formula; symmetry; case; functional; remark; result
H-adsorbed Mo(110) (θ = 14.3 H/nm², initially adsorbate-free surface); -; surface area of 0.84 nm² per cell; rev-vdW-DF2//r²SCAN+rVV10; r2SCAN+rVV10 missed its lab check on level shifts; "surface work function 4.86 eV; change in surface work function compared with the surface before modification 0.09 eV"
initially bare Al(110), after adsorbing 8.9 S per nm²; -; 0.90 nm² cell; RPBE//r²SCAN+rVV10; "a rebuilt layer, which a real surface needn't reach; r2SCAN+rVV10 missed its lab check on level shifts"; "surface work function 4.20 eV; change in surface work function compared with the surface before modification 0.17 eV"
layer of adsorbed COD on the Ir(211) slab; -; 1.82 nm² cell, cod: 1,5-cyclooctadiene; rev-vdW-DF2; -; "φ (coverage 0.5 nm⁻²) 4.80 eV; mean Bader charge per adsorbate at 0.5 per nm² 0.01 e; φ (coverage 1.1 nm⁻²) 4.32 eV; mean Bader charge per adsorbate at 1.1 per nm² -0.06 e; φ (coverage 1.6 nm⁻²) 4.01 eV; mean Bader charge per adsorbate at 1.6 per nm² -0.15 e"
Rh(110) substrate with a pseudomorphic Au coating; -; 1 monolayer; r²SCAN+rVV10; the slab's magnetism may be an artefact; "surface work function 5.20 eV; shortest adlayer–Rh(substrate) interatomic distance, first adlayer 2.78 Å; Bader atomic charge averaged over the first layer -0.16 e; layer-resolved Hirshfeld spin moment per atom of the top layer, absolute value 0.01 Bohr magnetons; top-layer d-band center, εd − EF -3.55 eV"
an adlayer of CH3C on Si/Ti-terminated Ti5Si3(0001); -; 1.44 nm² cell; rev-vdW-DF2; the program warned about an electronic state; "φ (coverage 0.7 nm⁻²) 4.33 eV; mean Bader charge per adsorbate at 0.7 per nm² -1.23 e; φ (coverage 2.8 nm⁻²) 3.74 eV; mean Bader charge per adsorbate at 2.8 per nm² -1.40 e; φ (coverage 5.6 nm⁻²) 3.23 eV; mean Bader charge per adsorbate at 5.6 per nm² -1.52 e"
cobalt aluminide; Pm3̄m; free-standing wire, 0.96 nm across and running along [100],, 18 atoms per unit cell, composition Al₉Co₉; RPBE on rescaled PBEsol geometries; this method missed its lab check on elements' work functions; Φ 4.20 eV
an adlayer of atomic C on Si-terminated Mo3Si(110); -; 1.35 nm² cell; rev-vdW-DF2; "the surface itself rearranges; lies above a mixture of thinner and denser layers in rev-vdW-DF2"; "φ (coverage 5.9 nm⁻²) 4.91 eV; mean Bader charge per adsorbate at 5.9 per nm² -1.66 e; φ (coverage 11.8 nm⁻²) 4.80 eV; mean Bader charge per adsorbate at 11.8 per nm² -1.71 e"
gold; Fm3̄m; free-standing wire, 0.77 nm across and running along [111],, 19 atoms per period; r2SCAN; "this method missed its lab check on elements' work functions; partly reconstructed from the ideal cut"; Φ 5.02 eV
pseudomorphic W on Al(100); -; 2 monolayers; r²SCAN+rVV10; -; "surface work function 4.74 eV; shortest adlayer–Al(substrate) interatomic distance, first adlayer 2.79 Å; layer-resolved Hirshfeld spin moment per atom of the top layer, absolute value 0.00 Bohr magnetons; top-layer d-band center, εd − EF -0.05 eV"
CH₂CHCHCH₂* on Ru(101̄1); -; in-plane cell area 0.93 nm²; rev-vdW-DF2; -; "φ (coverage 4.3 nm⁻²) 3.86 eV; mean Bader charge per adsorbate at 4.3 per nm² -0.49 e"
pseudomorphic Cu on Pt(110); -; 3 monolayers; r²SCAN+rVV10; "the program warned about an electronic state; the slab's magnetism may be an artefact; two layers have merged into one denser, buckled layer"; "surface work function 4.77 eV; shortest adlayer–Pt(substrate) interatomic distance, first adlayer 2.52 Å; Bader atomic charge averaged over the first layer 0.25 e; layer-resolved Hirshfeld spin moment per atom of the top layer, absolute value 0.00 Bohr magnetons; top-layer d-band center, εd − EF -2.22 eV"
overlayer of CH₃CH(CH₃)O on the TiSi₂(131) slab terminated by both Si and Ti atoms (Strukturbericht C54, bulk axes a < b < c); -; in-plane cell area 1.11 nm²; rev-vdW-DF2; -; "φ (coverage 3.6 nm⁻²) 3.56 eV; mean Bader charge per adsorbate at 3.6 per nm² -0.61 e; φ (coverage 4.5 nm⁻²) 3.38 eV; mean Bader charge per adsorbate at 4.5 per nm² -0.66 e; φ (coverage 5.4 nm⁻²) 3.16 eV; mean Bader charge per adsorbate at 5.4 per nm² -0.69 e"
adsorbed layer of P atoms on Rh(211); -; in-plane cell area 1.07 nm²; rev-vdW-DF2; "the surface itself rearranges; at best metastable in rev-vdW-DF2; may be far too high, as forms that rebuild the surface were set aside"; "φ (coverage 20.6 nm⁻²) 4.58 eV; mean Bader charge per adsorbate at 20.6 per nm² 0.06 e"
N/RhSi(011) with Si termination (MnP-type, b < a < c setting); -; in-plane cell area 1.58 nm²; rev-vdW-DF2; "the surface itself rearranges; at best metastable in rev-vdW-DF2"; "φ (coverage 13.9 nm⁻²) 5.61 eV; mean Bader charge per adsorbate at 13.9 per nm² -1.61 e"
tungsten carbide; P6̄m2; free-standing wire, 0.83 nm across and running along [101̄0],, 26 atoms per unit cell, composition W₁₃C₁₃; RPBE on rescaled r²SCAN geometries; this method missed its lab check on elements' work functions; Φ 4.27 eV
CN/δ-Ni₂Si(100), Ni-terminated surface (lattice constants c > a > b); -; in-plane cell area 1.05 nm²; rev-vdW-DF2; "the surface itself rearranges; at best metastable in rev-vdW-DF2"; "φ (coverage 9.6 nm⁻²) 7.93 eV; mean Bader charge per adsorbate at 9.6 per nm² -0.68 e"